Computed values

non-polar orthorhombic (Pbcn) HfO2 with La on 12.5% of the cation sites and compensating vacancies on 3.12% of the O sites, with the dopants filling adjacent cation planes in turn, normal to the polar phase's c axis, Hf$_{28}$La$_4$O$_{62}$ supercell, cell shape and volume relaxed to zero stress by r²SCAN+rVV10 (remark: not checked against measurements) -> smallest of the three pseudocubic lattice parameters 5.016 Å, median of the three pseudocubic lattice parameters 5.224 Å, max(a$_{pc}$, b$_{pc}$, c$_{pc}$) 5.572 Å